Crystal & Case & Method & Remark & Result \\
\hline
aqueous cleavage of the Si-O bond of Si(OH)3-OH by H2O2 (keeping its O-O bond) & microsolvated by 3 extra waters, 1 mol/L etchant, associative route & LC-ωPBE-D3(BJ)/SMD//B3LYP-D4 & this method missed its lab check & Gibbs energy of the reactant complex relative to the separated reactants (25 °C) 20.6 kJ/mol; Gibbs energy of the first intermediate relative to the separated reactants (adduct, 25 °C) 78.3 kJ/mol; Gibbs energy of the second intermediate relative to the separated reactants (adduct, 25 °C) 67.2 kJ/mol; Gibbs energy of the third intermediate relative to the separated reactants (adduct, 25 °C) 66.1 kJ/mol; Gibbs energy of the third transition state relative to the separated reactants (Si-O breaks, 25 °C) 71.4 kJ/mol; Gibbs energy of the product complex relative to the separated reactants (25 °C) 33.5 kJ/mol \\
Si–Ge bond oxidation by peracetic acid in water (Si(GeH3)2F–GeH3 cluster model of SiGe) & 1 M etchant, +3 explicit H2O, multi-step oxidation & ωB97M-V/C-PCM//B3LYP-D4 & this method missed its lab check & Gibbs energy of the reactant complex relative to the separated reactants (25 °C) 24.6 kJ/mol; Gibbs energy of the intermediate relative to the separated reactants (adduct, 25 °C) 57.3 kJ/mol; Gibbs energy of the second transition state relative to the separated reactants (Ge-O forms, Si-Ge breaks, O-O breaks and 2 H transfers, 25 °C) 91.2 kJ/mol; Gibbs energy of the product complex relative to the separated reactants (25 °C) -420.1 kJ/mol \\